First-principles data

r2SCAN+SOC run on Pd2Au2Bi in P4/mbm, (100) surface, 10.8 Å film finished: work function = 4.77 eV
rVV10 run on hafnium tantalum selenide Hf3Ta2Se10 in C2/m finished: lowest optical phonon frequency at Γ (imaginary shown as negative) = 32.73 cm^-1
HSE06 run on HfGe3O8 in P2/m, neutral Li in an interstitial position, 48-atom supercell, referenced to the pure elements (remark: doubtful: it includes the strain energy of another functional's geometry) finished: formation energy E_f = 0.09 eV
BLYP run on CaNi4Sb2 in P42/mnm finished: DOS near E_F (about ±0.4 eV) = 0.895 states/eV per atom
MS-B86bl run on strontium zinc germanide SrZn2Ge2 in P4/nmm finished: DOS near E_F (about ±0.2 eV) = 0.253 states/eV per atom
HSE06+D3(BJ) run on LaAuSTe in R-3m (remark: doubtful) finished: calculated smallest direct gap = 0.271 eV
MGGAC run on InAl2P2As in P63mc, (10-10) surface, 10.4 Å film finished: electron affinity χ = 3.79 eV
r2SCAN+SOC run on intermetallic HfTiInAl in P4mm, neutral missing Al atom, 32 atoms per supercell finished: DOS near E_F (about ±0.4 eV) = 0.770 states/eV per atom